DFT results

| Formula | Space group | System | Theory | Remark | Result |
|---|---|---|---|---|---|
| monoclinic Ca₄IrCu(001) surface | C2/c | thickness t = 8.0 Å | HISS | - | calculated band gap 0.00 eV |
| K2AgCoH6 | P-3m1 | neutral Ag-on-K antisite, 30-atom cell, from the pure elements | DFT-r2SCAN | - | formation energy 2.18 eV |
| 2H-silicon carbide | P6₃mc | point defect Se_Si, substituted fraction x = 1/18 | DFT-r2SCAN | - | lattice constant a 3.107 Å; lattice constant c 5.071 Å; mean distance from the doped site to its 4 nearest neighbours 2.115 Å; change in volume per atom 2.605 % |
| trigonal diplatinum silicide (Pt₂Si) | P31m | - | DFT-PBEsol | - | density of states within about 0.4 eV of the Fermi level 0.218 states/eV per atom |
| trigonal PdSn₆Bi₂ | P31m | point defect Cd_Bi, substituted fraction x = 1/6 | DFT-PBEsol | - | lattice constant a 8.104 Å; lattice constant c 4.149 Å; mean distance from the doped site to its 9 nearest neighbours 3.195 Å; change in volume per atom -1.625 % |
| Mg₂MnI₆ | - | point defect V_Mg⁰ in a sheet, supercell size: 36 atoms, reference: pure elements | DFT-r2SCAN | - | formation energy 4.77 eV |
| monoclinic Ti₅Te₈ | C2/m | point defect V_Te⁰ (site 2 of 3), supercell of 26 atoms, under tellurium-rich conditions | DFT-PBEsol | - | formation energy 2.79 eV |
| monoclinic Mn₂Ni₄Zn₃(001) surface | C2/m | thickness t = 22.1 Å | DFT-r2SCAN | doubtful: it includes the strain energy of another functional's geometry | surface energy 1.72 J/m2 |
| KNaTl2O2 | Cm | (010) surface, 5.3 Å film | DFT-PBEsol | - | ionization potential 3.39 eV |
| orthorhombic LaY₃Te₄ | Cmmm | point defect Nᵢ⁰, supercell size: 48 atoms, reference: pure elements | rev-vdW-DF2 | doubtful: it includes the strain energy of another functional's geometry | formation energy -2.55 eV |
| tetragonal V₂Fe₄Ni₅Pt | I4mm | - | SevenNet-0 (machine-learned potential) | - | highest zone-centre vibration of the computed cell 282.2 cm⁻¹; energy of mixing from VFe2Pt3 and VFe2Ni3 in the P4/mmm structure 8.837 meV/atom |
| trigonal diniobium carbide (Nb₂C) | P-3m1 | (11-20) surface plane, thickness t = 7.8 Å | DFT-PBEsol | - | density of states within about 0.2 eV of the Fermi level 0.619 states/eV per atom |
| CsHgAlF6 | P312 | neutral Cs interstitial, 27-atom cell | r2SCAN+D3(BJ)-ATM | - | net spin moment of the cell 1 μB; largest spin moment on one atom 0.329 μB |
| La3RhNi2Sn3 | P-62m | (10-10) surface, 6.4 Å film | DFT-PBEsol | - | surface energy 1.25 J/m2 |
| Cu6BiSbTe8 | Amm2 | - | DFT-PBEsol | doubtful: the k-mesh, or the interpolation on it, may be too coarse | lattice constant a 8.524 Å; lattice constant b 8.573 Å |
| trigonal MgY₂Rh₃(10-10) surface | P-3m1 | thickness t = 4.0 Å | HISS | doubtful | density of states within about 0.2 eV of the Fermi level 0.338 states/eV per atom |
| cubic HfNbMn₂(110) surface | Fm-3m | thickness t = 8.7 Å | DFT-PBEsol | - | density of states within about 0.2 eV of the Fermi level 0.992 states/eV per atom; spin polarisation near the Fermi level -41.35 %; largest spin moment on one atom 1.840 μB |
| hexagonal Y₃Pt₂AgIn₃(10-10) surface | P-62m | thickness t = 13.3 Å | r2SCAN+rVV10+SOC | - | work function 3.59 eV |
| rhombohedral Ca₂BiS(11-20) surface | R-3m | thickness t = 4.0 Å | DFT (LDA) | - | work function 3.26 eV |
| tetragonal CsAgCl₂(001) surface | P4/nmm | thickness t = 9.7 Å | DFT-PBEsol | - | surface energy 0.08 J/m2 |
| Ca2Ni3CuSi2 | P3m1 | (11-20) surface, 4.0 Å film | DFT-r2SCAN | - | work function 3.71 eV |
| CuGaSn | R-3m | (11-20) surface, 10.7 Å film | DFT-PBEsol | - | work function 4.41 eV |
| tetragonal Pt₂CoNi₃Cu₂Ru₈ | I4mm | - | DFT-PBEsol | - | magnetic moment 0.13 μB/atom |
| CaPt2AlGe | P4/nmm | - | DFT-HSE06 | - | density of states within about 0.2 eV of the Fermi level 0.470 states/eV per atom |
| Ba3Sc2WO9 | P-3m1 | neutral Ba vacancy (site 1 of 2), 30-atom cell, from the pure elements | DFT-PBEsol | - | formation energy 8.88 eV |
| orthorhombic ZrMnZn₂Cu₂ | Imm2 | - | DFT-PBEsol | - | calculated band gap 0.00 eV |
| cubic LaScGa₂(110) surface | Fm-3m | thickness t = 10.0 Å | HISS | doubtful: it includes the strain energy of another functional's geometry | surface energy 0.98 J/m2 |
| trigonal Hf₂SnSe₆ | P-31m | sheet, 3-layer slab | r2SCAN+rVV10+SOC | - | cleavage energy 0.30 J/m2 |
| W₃Te₄ | - | (10-11) film, thickness ~14 Å, S replacing the outermost Te atoms | DFT-PBEsol | - | calculated band gap 0.00 eV |
| BaCuAs | P213 | La substituting for Ba, 1 in 16 | DFT-r2SCAN | - | lattice constant a 6.694 Å; mean distance from the doped site to its 20 nearest neighbours 3.763 Å; change in volume per atom -0.374 % |
| rhombohedral Nb₁₇ReN₁₈ | R3m | - | DFT-PBEsol | - | density of states within about 0.4 eV of the Fermi level 0.205 states/eV per atom |
| cubic YScPd₂ | Fm-3m | point defect Y_Sc⁰, 32-atom host supercell | DFT-PBEsol | - | density of states within about 0.4 eV of the Fermi level 0.694 states/eV per atom |